Computed values

Zr–N bond breaking by HF<sub>2</sub>⁻(aq) in the ZrF<sub>3</sub>-NHZr(OH)<sub>3</sub> cluster model of an oxidized Zr nitride surface, 3 additional explicit waters, etchant concentration 1 mol/L, via initial coordination of the entering group to the metal
functional: ωB97M-V/SMD//B3LYP-D4
remark: this method missed its lab check; includes the metal's uptake of water; the metal may hold too few waters; forms with a further bridge, which can be much lower, were left out
Gibbs energy of the product complex relative to the separated reactants (25 °C): -308.6 kJ/mol

amorphous SiO_x (x = 1.75) in a supercell of composition Si<sub>40</sub>O<sub>70</sub>, one H2O molecule, one amorphous cell, at its Si7O6 ring bottleneck, nearest atom 2.37 Å from the center in the gas-free matrix, minimum penetrant–matrix distance H–O 1.94 Å
functional: PBE0-D3(BJ) on r2SCAN+rVV10 geometries
remark: not checked against measurements; the glass is a bond-switching model
barrier to permeation (highest point of the easiest path through the glass, relative to the free gas): 0.07 eV
barrier to diffusion (highest point of the easiest path through the glass, relative to the lowest site): 0.59 eV

R3c-LiNbO<sub>3</sub>, 180° wall on (10-10), the X wall
functional: r2SCAN
wall width 2ξ of a tanh profile: 2.1 Å

layer-ordered wurtzite AlN with Sc on 25% of cation sites, all in every second (0001) cation layer, Al<sub>36</sub>Sc<sub>12</sub>N<sub>48</sub> supercell, cell shape and volume relaxed to zero stress
functional: PBEsol
remark: the same calculation in r2SCAN+rVV10 missed its lab check
optical permittivity perpendicular to c: 5.26
optical permittivity along c: 5.40

bare CoSi2(111), ending in a Si-Co-Si trilayer, surface Co atom (bonded to 7 Si, and to C of the adsorbate; 0.4 Å below the adsorbate-free surface's top heavy atom) beside reacted CF3COOH (split into OH (on Co and Si) and C2F3O (on Co and Si)), coverage 0.91 per nm²
functional: r2SCAN ΔSCF on r2SCAN+rVV10 geometries
remark: its lab check passed, but had no case like this; its calibration, in a metal, may not carry over; other products may be lower
core-level Co 2p3/2 binding energy (from the Fermi level, calibrated to one measured line): 779.03 eV

fragmentation of surface-bound AlH(CH<sub>3</sub>)<sub>2</sub> into AlH(CH<sub>3</sub>) and CH<sub>3</sub> adsorbates on Al-terminated θ-CuAl<sub>2</sub>(001) after preadsorption of 6.8 × 10¹⁴ CH<sub>3</sub>/cm², 1.46 nm² of surface per periodic cell
functional: r2SCAN+rVV10//rev-vdW-DF2
remark: the same calculation in rev-vdW-DF2 missed its lab check on clean surfaces' barriers; the surface itself rearranges; the layer rearranges into a higher form than its reference, and a lower one may exist; the saddle has no imaginary mode on a rigid slab
activation barrier from the adsorbed reactant: 0.43 eV
reverse activation barrier from the separately adsorbed products: 0.19 eV

fifth intermediate in the aqueous cleavage of the Si-O bond of SiF3-OSi(NH2)3 (a cluster model of silicon oxynitride) by water (helped by H3PO4), 3 further explicit waters, etchant at 1 mol/L, associative path; at this point: adduct
functional: ωB97M-V/SMD//B3LYP-D4
Si-O Wiberg bond order (bond to the leaving group): 0.30
intrinsic atomic orbital charge on the central Si: 1.95 e
intrinsic atomic orbital charge on the leaving O: -0.85 e

the reaction Ru(EtCp)2* → Ru(cyclo[C(CHCH3)CHCHCHCH])(EtCp)* + H* on Ru(0001) precovered with 7.5 NH per nm², 1.59 nm² cell
functional: rev-vdW-DF2
remark: this method missed its lab check on clean surfaces' barriers; it binds differently on the clean surface
energy of the transition state less that on the clean surface, both relative to the gas: 1.14 eV

bixbyite indium oxide, N<sub>O</sub>, charge +3, spin 1, about C1 symmetry, nucleus: N with 1 O at 1.26 Å and 1 In at 2.32 Å, part of the defect and with the most spin
functional: HSE06
net p spin on the atom (in its PAW sphere): 0.816 electrons

amorphous TiO<sub>2</sub> film surface with an areal OH density of 4.1/nm², tetrakis(dimethylamido)titanium adsorbed on a full inhibitor layer of bis(dimethylamino)dimethylsilane (bound by SiMe2(NMe2)2 + H* → SiC4H12N* + C2H7N; 2.0 per nm²), less one molecule per cell,, cell footprint 1.46 nm²
functional: r2SCAN+rVV10
remark: not checked against measurements; one patch of a glass that a learned potential made
molecular adsorption energy (negative if bound): -1.61 eV

YPdSn (Pnma, no. 62), DFT-r2SCAN optimised structure, b<sub>0</sub> < a<sub>0</sub> < c<sub>0</sub>
functional: r2SCAN with spin–orbit coupling
ballistic conductance per area (across the (001) plane): 0.312 ×10¹⁵ S/m²
ballistic conductance per area (across the (100) plane): 0.372 ×10¹⁵ S/m²
ballistic conductance per area (across the (010) plane): 0.465 ×10¹⁵ S/m²
ballistic conductance per area (across the (110) plane): 0.437 ×10¹⁵ S/m²
ballistic conductance per area (across the (101) plane): 0.357 ×10¹⁵ S/m²
ballistic conductance per area (across the (011) plane): 0.436 ×10¹⁵ S/m²

the aqueous cleavage of the Ge-O bond of GeCl3-OGeH3 (a cluster model of GeO2) by H3PO4, 3 further explicit waters, etchant at 1 mol/L, associative path
functional: LC-ωPBE-D3(BJ)/SMD//B3LYP-D4
remark: this method missed its lab check
Gibbs energy barrier at 25 °C (largest rise from the reactants or any minimum reached first): 58.9 kJ/mol
log10 of the Eyring rate per bond in s⁻¹ (25 °C, 1 mol/L of etchant): 2.5

a-Si<sub>3</sub>N<sub>4</sub> surface at coverages of 4.3 nm⁻² for NH<sub>2</sub> and 4.3 nm⁻² for NH, surface N atom (bonded to 2 H and Si, and to Mg of the adsorbate; 0.8 Å below the adsorbate-free surface's top heavy atom; one of 2 alike) beside intact adsorbed MgCp2, surface coverage 0.86 nm⁻²
functional: r2SCAN+rVV10
remark: one small patch, and a learned potential made the glass; the surface is metastable, as it has a lower form; partly dissociated, with a bond stretched by over 18%
bond length N-H: 1.02 Å
bond length N-Si: 1.78 Å
bond length N-Mg (to the adsorbate): 2.18 Å

Cl–Kr pair (neutral atoms, isolated), lowest electronic state found, relative to the separated-atom limit
functional: scalar-relativistic r2SCAN
remark: not checked against measurements
interaction energy (0.5 Å apart): 1201.3 eV
interaction energy (0.6 Å apart): 676.9 eV
interaction energy (0.7 Å apart): 418.6 eV
interaction energy (0.8 Å apart): 275.5 eV
interaction energy (0.9 Å apart): 185.5 eV
interaction energy (1 Å apart): 124.9 eV

amorphous oxide with a metal composition of In:Ga:Zn = 1:1:2, O atom (bonded to 1 In and 3 Zn; 3.50 Å from the defect) at an O vacancy holding one H (charge -1; as H on metal; the missing O was bonded to 1 In, 1 Ga and 2 Zn; nearest metals Zn at 2.0 Å, Ga at 2.0 Å, In at 2.1 Å, Zn at 2.3 Å and Zn at 3.4 Å)
functional: HSE06 on r2SCAN geometries
remark: such values missed their lab check; a learned potential made the glass; it may ionize in a larger cell; metals trap two of the electrons, and in HSE06 such forms are almost never as stable as charge +1
quadrupole coupling C_Q of ¹⁷O: 1.55 MHz

bare Cu(111), HfCl4 adsorbed on a full inhibitor layer of pyridine (bound by pyridine → C5H4N* + ½ H2; 4.7 per nm²), 1.48 nm² cell, gas at 10 Pa
functional: transition-state theory on rev-vdW-DF2//r2SCAN+rVV10
remark: not checked against measurements; with estimated vibrations
log10 of the equilibrium fractional coverage by the intact molecule, ignoring reactions (250 °C): -10.2